Crystal; System; Functional; Remark; Result
non-crystalline ZrO2; reaction Zr-O + CH3OH → Zr-OCH3 + H-O of one molecule with one Zr-O bond, prior to exposure to the molecule, single site chosen for low TS energy: bond length 2.01 Å, attacked Zr bound to 7 O, leaving O bound to 2 Zr at 150° to the bond; r²SCAN+rVV10; a learned potential made the glass; "Bader charge of the attacked Zr 2.67 e; Bader charge of the leaving O -1.24 e"
amorphous Zr2Al2O7; reaction Zr-O + HCl → Zr-Cl + H-O of one molecule with one Zr-O bond, at one 2.17 Å bond picked as typical, with the attacked Zr bonded to 8 O, and the leaving O to 1 Al and 2 Zr at angles of 97° and 112° to the bond, in the product; r²SCAN+rVV10; "a learned potential made the glass; other bonds change too; the molecule splits at another bond first; the attacked bond doesn't fully break"; "Bader charge of the attacked Zr 2.64 e; Bader charge of the leaving O -1.42 e; Bader charge of the molecule's Cl -0.74 e; Bader charge of the transferred H 0.63 e"